{"compound": "surface reaction SiH2I* → SiH2* + I* on the Si-terminated IrSi(011) surface (axes b < a < c)", "method": "r2SCAN+rVV10//rev-vdW-DF2", "remark": "the same calculation in rev-vdW-DF2 missed its lab check", "activation barrier from the adsorbed reactant [eV]": 0.12}
{"compound": "the reaction Ta(NH3)F3* → Ta(NH3)F2* + F* on N-terminated ε-TaN(10-11)", "method": "r2SCAN+rVV10//rev-vdW-DF2", "remark": "the same calculation in rev-vdW-DF2 missed its lab check; the barrier may be too low, as DFT didn't follow the whole path", "activation barrier from the adsorbed reactant [eV]": 0.33}